Crystal; Space group; Case; Functional; Result
Ga3In2AlAs6; No. 157; shear strain of +4.5% between the [11-20] and [0001] directions; PBEsol; "mean NN distance 2.474 angstrom; shortest Ga–neighbor distance in the first coordination shell 2.459 angstrom; longest Ga–X distance (X = first-shell neighbor) 2.501 angstrom"
Zn7S2Se5; R3m; +2.25% uniaxial strain along [0001], other dimensions held; PBE; "mean NN distance 2.450 angstrom; shortest Zn–neighbor distance in the first coordination shell 2.388 angstrom; longest Zn–X distance (X = first-shell neighbor) 2.522 angstrom"
tetradymite-type Sb2SeTe2; -; +2% equibiaxial strain in (0001), other strain components zero; PBE+D3(BJ); "mean NN distance 3.012 angstrom; shortest Se–neighbor distance in the first coordination shell 3.023 angstrom; longest Se–X distance (X = first-shell neighbor) 3.023 angstrom"
ordered Hf0.5Zr0.5C; No. 166; -3.6% equibiaxial strain in (0001), other strain components zero; PBEsol; "mean NN distance 2.258 angstrom; shortest Hf–neighbor distance in the first coordination shell 2.252 angstrom; longest Hf–X distance (X = first-shell neighbor) 2.252 angstrom"
SnPbSTe; R3m; on the lattice of HgPbSTe; LDA; "mean NN distance 2.747 angstrom; mean bond length between the Sn site and its 3 nearest neighbours 2.623 angstrom"
Ni2CoMn; No. 47; uniaxial strain ∥ [100]: +1%, transverse dimensions constant; PBEsol; "mean NN distance 2.443 angstrom; shortest Co–neighbor distance in the first coordination shell 2.465 angstrom; longest Co–X distance (X = first-shell neighbor) 2.486 angstrom"
CdAgN; No. 194; cell parameters taken from AgZnN; PBEsol; "mean NN distance 2.227 angstrom; mean bond length between the Cd site and its 3 nearest neighbours 1.939 angstrom"
wurtzite indium mononitride; -; +1.5% equibiaxial strain in (0001), other strain components zero; PBEsol; "mean NN distance 2.181 angstrom; shortest In–neighbor distance in the first coordination shell 2.181 angstrom; longest In–X distance (X = first-shell neighbor) 2.184 angstrom"
NbMo; R-3m; on the lattice of WMo; PBE; "mean NN distance 2.727 angstrom; mean bond length between the Nb site and its 12 nearest neighbours 2.863 angstrom"
IrMoSe4; -; sheet; PBEsol; "mean NN distance 2.518 angstrom; thickness t measured between outermost atomic centres 3.409 angstrom; lattice parameter along the a axis 3.478 angstrom; length of lattice vector b 5.710 angstrom; average distance from the Se site to its first coordination shell 2.582 angstrom"
La3Cs3Si2Br4; No. 9; cell parameters taken from Cs3La3Si2I4; PBE; "mean NN distance 3.196 angstrom; average distance from the Br site to its first coordination shell 3.391 angstrom"
TiZrHf2S8; No. 10; shear strain of +2.25% between the [010] and [001] directions; PBE+D3(BJ); "mean NN distance 2.497 angstrom; shortest S–neighbor distance in the first coordination shell 2.447 angstrom; longest S–X distance (X = first-shell neighbor) 2.544 angstrom"
WSTe; No. 187; uniaxial strain ∥ [11-20]: +3.6%, transverse dimensions constant; PBE+D3(BJ); "mean NN distance 2.566 angstrom; shortest S–neighbor distance in the first coordination shell 2.439 angstrom; longest S–X distance (X = first-shell neighbor) 2.467 angstrom"
AgScO3; No. 185; cell parameters taken from YAgO3; PBE; "mean NN distance 2.099 angstrom; mean bond length between the Sc site and its 7 nearest neighbours 2.318 angstrom"
CdSn2ZnO4; P4mm; on the lattice of MgSn2ZnO4; PBE+D3(BJ); "mean NN distance 2.139 angstrom; mean bond length between the Cd site and its 4 nearest neighbours 2.227 angstrom"
GeSi2O6; No. 5; shear strain of +4.5% between the [100] and [010] directions; PBE; "mean NN distance 1.645 angstrom; shortest Si–neighbor distance in the first coordination shell 1.627 angstrom; longest Si–X distance (X = first-shell neighbor) 1.639 angstrom"
α-elemental tin; No. 227; +1.5% equibiaxial strain in (001), other strain components zero; r²SCAN; "mean NN distance 2.872 angstrom; shortest Sn–neighbor distance in the first coordination shell 2.872 angstrom; longest Sn–X distance (X = first-shell neighbor) 2.872 angstrom"
AlHf4GeC2; No. 187; cell parameters taken from Ti4AlGeC2; LDA; "mean NN distance 2.277 angstrom; mean bond length between the Hf site and its 3 nearest neighbours 2.141 angstrom"
WPI; -; 2D slab; PBEsol; "mean NN distance 2.549 angstrom; thickness t measured between outermost atomic centres 3.455 angstrom; lattice parameter along the a axis 3.383 angstrom; mean bond length between the I site and its 3 nearest neighbours 2.826 angstrom"
Sn2S2SeTe; No. 156; cell parameters taken from Mo2S2SeTe; rVV10; "mean NN distance 2.704 angstrom; mean bond length between the Sn site and its 6 nearest neighbours 2.809 angstrom"
MoHf3N2; No. 9; cell parameters taken from Hf3ZrN2; PBE; "mean NN distance 2.234 angstrom; mean bond length between the Mo site and its 3 nearest neighbours 2.233 angstrom"
MgCdSe2; R3m; on the lattice of MgCdS2; PBE; "mean NN distance 2.495 angstrom; mean bond length between the Se site and its 4 nearest neighbours 2.518 angstrom"
Hf2Pd; I4/mmm; on the lattice of Ti2Pd; PBE; "mean NN distance 2.715 angstrom; mean bond length between the Hf site and its 14 nearest neighbours 2.952 angstrom"
t-zirconium(IV) oxide; -; uniaxial strain ∥ [110]: +3%, transverse dimensions constant; PBEsol; "mean NN distance 2.088 angstrom; shortest Zr–neighbor distance in the first coordination shell 2.088 angstrom; longest Zr–X distance (X = first-shell neighbor) 2.088 angstrom"
NbTa2Hf3C6; No. 12; +2% equibiaxial strain in (001), other strain components zero; PBE; "mean NN distance 2.287 angstrom; shortest Hf–neighbor distance in the first coordination shell 2.325 angstrom; longest Hf–X distance (X = first-shell neighbor) 2.342 angstrom"
PbSiP2; No. 160; cell parameters taken from PbSiAs2; rVV10; "mean NN distance 2.411 angstrom; average distance from the P site to its first coordination shell 2.407 angstrom"
ordered GeS0.5Se0.5; -; 2D slab, biaxially strained in plane by +4.8%; PBE; "mean NN distance 2.464 angstrom; thickness t measured between outermost atomic centres 2.479 angstrom; shortest Ge–neighbor distance in the first coordination shell 2.391 angstrom; longest Ge–X distance (X = first-shell neighbor) 2.668 angstrom"
Bi2Mg2Ca; No. 164; uniaxial strain ∥ [0001]: +3%, transverse dimensions constant; r²SCAN; "mean NN distance 3.011 angstrom; shortest Ca–neighbor distance in the first coordination shell 3.364 angstrom; longest Ca–X distance (X = first-shell neighbor) 3.364 angstrom"
NbS2Cl2; -; sheet; r²SCAN; "mean NN distance 2.327 angstrom; thickness t measured between outermost atomic centres 4.057 angstrom; lattice parameter along the a axis 6.306 angstrom; length of lattice vector b 11.12 angstrom; mean bond length between the Cl site and its 2 nearest neighbours 2.597 angstrom"
ordered Mg0.5Zn0.5O; No. 115; +2.4% equibiaxial strain in (001), other strain components zero; PBE; "mean NN distance 2.024 angstrom; shortest Zn–neighbor distance in the first coordination shell 2.038 angstrom; longest Zn–X distance (X = first-shell neighbor) 2.038 angstrom"
GaTe (gallium monotelluride); -; 2D slab, uniaxial strain of +3% in the sheet plane, transverse to the shortest primitive vector, no Poisson relaxation; PBEsol; "mean NN distance 2.557 angstrom; thickness t measured between outermost atomic centres 4.936 angstrom; shortest Te–neighbor distance in the first coordination shell 2.674 angstrom; longest Te–X distance (X = first-shell neighbor) 2.693 angstrom"
ordered InSb0.8As0.2; No. 160; uniaxial strain ∥ [0001]: +3%, transverse dimensions constant; PBEsol; "mean NN distance 2.790 angstrom; shortest As–neighbor distance in the first coordination shell 2.683 angstrom; longest As–X distance (X = first-shell neighbor) 2.751 angstrom"